Within r2SCAN with a full core hole, an O atom (of a hydroxyl; neighbours Ga at 1.89 Å (which has 4 O), Zn at 2.02 Å (4 O); H at 0.973 Å; 0.97 Å from the defect) at interstitial H (charge +1; as a hydroxyl; nearest metals Ga at 2.4 Å, Zn at 2.5 Å, Ga at 2.7 Å, Ga at 3.4 Å and Zn at 3.5 Å) in underdense amorphous InGaZnO$_4$ of density 5.24 g/cm³ (remark: such values missed their lab check; a learned potential made the glass) is found to have a shift of the onset of the O K-edge absorption (relative to the same atom without the defect) of 1.29 eV and a shift of the centroid of the O K-edge absorption (relative to the same atom without the defect) of 0.46 eV.